Computed values

At the r2SCAN+rVV10 level, MnPd8 (space group I4/mmm) shows a DOS within ~0.2 eV of E_F of 0.875 states/eV per atom, a degree of spin polarisation around E_F of -25.73 % and a largest local spin magnetic moment μ_spin of 4.240 μB.
According to HSE, orthorhombic CoFeB2 (space group Amm2, No. 38) has a DOS within ~0.2 eV of E_F of 0.209 states/eV per atom, a degree of spin polarisation around E_F of -16.44 % and a largest local spin magnetic moment μ_spin of 2.511 μB.
According to r²SCAN, BaSrZn4 (space group Immm) has a DOS within ~0.2 eV of E_F of 0.722 states/eV per atom.
According to HSE, tetragonal MoPtAl2 (space group P4/mmm, No. 123) has a DOS within ~0.2 eV of E_F of 0.433 states/eV per atom and a ⟨v_F⟩ of 3.242 10⁵ m/s.
According to AM05, hexagonal Ti6AgTe2 (space group P-62m, No. 189) (remark: doubtful: the average over energy may be far from the value at the Fermi level itself, and can even change the other way) has a DOS within ~0.2 eV of E_F of 0.850 states/eV per atom.
At the HISS+SOC level, rhombohedral SrAuNiZn (space group R3m, No. 160) shows a DOS within ~0.2 eV of E_F of 0.422 states/eV per atom and a ⟨v_F⟩ of 6.419 10⁵ m/s.
According to LDA, Ti6NiAs2 (space group P-62m) has a DOS within ~0.2 eV of E_F of 0.804 states/eV per atom.
At the AM05 level, hexagonal Sc2InN (space group P6_3/mmc, No. 194) shows a DOS within ~0.2 eV of E_F of 0.552 states/eV per atom.
At the HSEsol level, Zr4CN2 (space group I-4m2) shows a DOS within ~0.2 eV of E_F of 0.490 states/eV per atom.
At the r²SCAN level, tetragonal AlZr2Sn (space group I4/mmm, No. 139) shows a DOS within ~0.2 eV of E_F of 0.538 states/eV per atom, a ⟨v_F⟩ of 6.108 10⁵ m/s, a direction-averaged ω_p of 5.453 eV, an ω_p (basal plane) of 5.778 eV, a ħω_p,c of 4.737 eV and a directionally averaged resistivity–mean free path product of 11.66 10⁻¹⁶ Ω m².
According to HSE, tetragonal LaPdGa5 (space group P4/mmm, No. 123) (remark: doubtful) has a DOS within ~0.2 eV of E_F of 0.350 states/eV per atom.
According to optB88-vdW, Ti3Ge (space group Cmcm) has a DOS within ~0.2 eV of E_F of 0.924 states/eV per atom.
According to rSCAN, FeGaSi (space group F-43m) (on the lattice of FeGaGe) (remark: doubtful: the cells may be in different spin or electronic states, so their differences needn't come from the stated change) has a DOS within ~0.2 eV of E_F of 0.437 states/eV per atom and a ⟨v_F⟩ of 6.731 10⁵ m/s.
According to rMS-RPBEl, cubic TiAuCuZn (space group F-43m, No. 216) has a DOS within ~0.2 eV of E_F of 0.455 states/eV per atom and a ⟨v_F⟩ of 4.154 10⁵ m/s.
According to PBEsol+SOC, Sr2AgAuCu2Si4 (space group C222) has a DOS within ~0.2 eV of E_F of 0.313 states/eV per atom.
According to r²SCAN, Y2Ni2Te (space group P-6m2) (+1% biaxial strain in the (0001) plane) has a DOS within ~0.2 eV of E_F of 1.091 states/eV per atom, a total energy per atom referenced to zero strain of 1.593 meV per atom and a ⟨σ_∥⟩ (tension positive) of 1.202 GPa.